First-principles data

| Crystal | Symmetry | System | Theory | Result |
|---|---|---|---|---|
| ScAl₇O₁₂ | No. 148 | partner: Ni(111) | r2SCAN+rVV10 | r2SCAN+rVV10 work of adhesion W_ad with Ni(111) 1.53 J/m^2; wetting ratio W_ad/2γ with Ni(111) (r²SCAN+rVV10) 0.31 |
| GaAl₅O₉ | No. 147 | partner: Ni(111) | r2SCAN+rVV10 | r2SCAN+rVV10 work of adhesion W_ad with Ni(111) 1.62 J/m^2; wetting ratio W_ad/2γ with Ni(111) (r²SCAN+rVV10) 0.33; γ_int with Ni(111) (r²SCAN+rVV10) 2.48 J/m^2 |